Calculations on Ti₅Nb₂In₂B₁₀ in P3m1 with DFT (PBE) yield a bulk modulus of 193 GPa.

Calculations on CeAcF₆ in P2₁/m with r2SCAN+rVV10 yield a shear elastic modulus of 32 GPa and a modulus of elasticity of 85 GPa.

Calculations on lead bromofluoride (PbBrF) in Pnma with HSEsol yield a formation energy from the elements of -1.7 eV per atom.

Calculations on VOCl2 in C2/c with r2SCAN+U+rVV10 yield a net spin moment of 0.0 Bohr magnetons per atom.

With r2SCAN+rVV10, we obtain for hafnium dichloride (HfCl₂) in R3m a volume per atom of 21 Å³/atom.

With r2SCAN meta-GGA, we obtain for Lu₂Co₁₅Cu₂ in C2/m a net spin moment of 1.3 Bohr magnetons per atom.

With DFT (PBE), we obtain for calcium hexafluorotitanate (CaTiF₆) in Fm3̄m a density of 2.33 g/cm^3, an E_hull (compound itself excluded from the hull) of -64 meV atom⁻¹ and a cohesion energy of 5.42 eV per atom.

Calculations on Tl₄Ba₃Se₅ in R3̄m with r2SCAN+rVV10 yield a bulk modulus of 26 GPa.

Calculations on Hf4Re5Be3 in P63/mmc with r2SCAN meta-GGA yield a net spin moment of 0.0 Bohr magnetons per atom.

With r2SCAN meta-GGA, we obtain for Tl-2212 (Tl2212) a site magnetic moment (max.) of 0.44 μ_B, a Js of 0.00 T, an absolute DOS spin polarization at EF of 0.0 % and an energy gain of the FM state over the most stable alternative spin configuration of -33 meV per magnetic atom.

With r2SCAN meta-GGA, we obtain for Rb₂WNF₅ in Cm a volume per atom of 17 Å³/atom.

Calculations on Ba₂BiRhN₂ in Cmmm (spin-restricted) with r2SCAN+rVV10 yield a density of 6.57 g/cm^3, a cohesion energy of 4.34 eV per atom and a DOS at the Fermi level of 0.212 per eV per atom.